[TPSSh] CuCNS in P63mc: onset of strong absorption (10 per μm) = 3.930 eV, reflectance at 589 nm = 15.04 %, refractive index at 589 nm = 2.267, extinction coefficient at 589 nm = 0.000, refractive index at 193 nm = 1.482, extinction coefficient at 193 nm = 1.071
[PBEsol] post-perovskite MgGeO3 in Cmcm, No. 63, +1% biaxial strain in the (100) plane: onset of strong absorption (10 per μm) = 4.312 eV, reflectance at 589 nm = 12.43 %, refractive index at 589 nm = 2.089, extinction coefficient at 589 nm = 0.000, refractive index at 193 nm = 2.345, extinction coefficient at 193 nm = 0.430 [experiment: unstrained MgGeO3 (phase not stated): refractive index = 1.759 (at 589 nm, greatest principal value)]
[PBEsol] La6IrO12 in R-3, No. 148, +1% biaxial strain in the (0001) plane: onset of strong absorption (10 per μm) = 1.464 eV, reflectance at 589 nm = 19.73 %, refractive index at 589 nm = 1.944, extinction coefficient at 589 nm = 1.010, refractive index at 193 nm = 2.437, extinction coefficient at 193 nm = 0.990
[PBEsol] SiC in P3m1, No. 156, -2% uniaxial strain along [1-100]: onset of strong absorption (10 per μm) = 4.469 eV, reflectance at 589 nm = 22.91 %, refractive index at 589 nm = 2.837, extinction coefficient at 589 nm = 0.000, refractive index at 193 nm = 4.000, extinction coefficient at 193 nm = 2.009 [experiment: unstrained SiC (phase not stated): refractive index = 2.654]
[HSE06] Hf4ZrTiN4O6 in Cm, at 2 GPa: onset of strong absorption (10 per μm) = 3.823 eV, reflectance at 589 nm = 16.04 %, refractive index at 589 nm = 2.336, extinction coefficient at 589 nm = 0.000, refractive index at 193 nm = 2.560, extinction coefficient at 193 nm = 1.071
[evGW@r2SCAN] In4Si3GeO14 in R-3m: onset of strong absorption (10 per μm) = 5.933 eV, reflectance at 589 nm = 8.955 %, refractive index at 589 nm = 1.854, extinction coefficient at 589 nm = 0.000, refractive index at 193 nm = 2.111, extinction coefficient at 193 nm = 0.234
[mBEEF] RbNaPo in P4/nmm, No. 129: onset of strong absorption (10 per μm) = 3.088 eV, reflectance at 589 nm = 18.02 %, refractive index at 589 nm = 2.466, extinction coefficient at 589 nm = 0.140, refractive index at 193 nm = 1.106, extinction coefficient at 193 nm = 1.565
[r²SCAN] BiSbO4 in Cmmm, No. 65: onset of strong absorption (10 per μm) = 2.553 eV, reflectance at 589 nm = 20.69 %, refractive index at 589 nm = 2.669
[r2SCANh] ordered Li2Sn0.5Si0.5S3 in P1, No. 1, +4.5% uniaxial strain along [100], other dimensions held: onset of strong absorption (10 per μm) = 3.675 eV, reflectance at 589 nm = 13.79 %, refractive index at 589 nm = 2.181, extinction coefficient at 589 nm = 0.000, refractive index at 193 nm = 2.524, extinction coefficient at 193 nm = 1.190
[BEEF-vdW] MnPt3O8 in R-3m, No. 166: onset of strong absorption (10 per μm) = 2.077 eV, reflectance at 589 nm = 31.68 %, refractive index at 589 nm = 3.501, extinction coefficient at 589 nm = 0.490, refractive index at 193 nm = 1.677, extinction coefficient at 193 nm = 1.793
[r2SCAN+rVV10] ordered Mo0.75W0.25S3 in Cm, No. 8: onset of strong absorption (10 per μm) = 1.494 eV, reflectance at 589 nm = 40.22 %, refractive index at 589 nm = 3.879, extinction coefficient at 589 nm = 1.466, refractive index at 193 nm = 1.345, extinction coefficient at 193 nm = 1.564
[r²SCAN] Rb2TlCl5 in I4mm, No. 107: onset of strong absorption (10 per μm) = 3.159 eV, reflectance at 589 nm = 8.921 %, refractive index at 589 nm = 1.852, extinction coefficient at 589 nm = 0.000, refractive index at 193 nm = 1.739, extinction coefficient at 193 nm = 0.058
[r²SCAN] ordered Al0.75Ga0.25O in C2, No. 5: onset of strong absorption (10 per μm) = 2.961 eV, reflectance at 589 nm = 13.68 %, refractive index at 589 nm = 2.174, extinction coefficient at 589 nm = 0.000, refractive index at 193 nm = 1.933, extinction coefficient at 193 nm = 0.672
[HSE06] wurtzite GaAs in P63mc, +1.8% shear strain between [0001] and [1-100]: onset of strong absorption (10 per μm) = 2.792 eV, reflectance at 589 nm = 30.10 %, refractive index at 589 nm = 3.424, extinction coefficient at 589 nm = 0.155, refractive index at 193 nm = 1.931, extinction coefficient at 193 nm = 2.914 [experiment: unstrained GaAs (F-43m): refractive index = 3.4 (at 1360 nm)]
[MS-B86bl] ScGeIO6 in P312, No. 149 (remark: doubtful: the cell's symmetry or starting geometry may have kept it from a lower structure): onset of strong absorption (10 per μm) = 2.273 eV, reflectance at 589 nm = 19.84 %, refractive index at 589 nm = 2.547, extinction coefficient at 589 nm = 0.356, refractive index at 193 nm = 2.386, extinction coefficient at 193 nm = 1.020
[HSE06] CoCrH6 in R-3, No. 148: onset of strong absorption (10 per μm) = 1.664 eV, reflectance at 589 nm = 36.38 %, refractive index at 589 nm = 3.754, extinction coefficient at 589 nm = 1.001, refractive index at 193 nm = 1.946, extinction coefficient at 193 nm = 1.467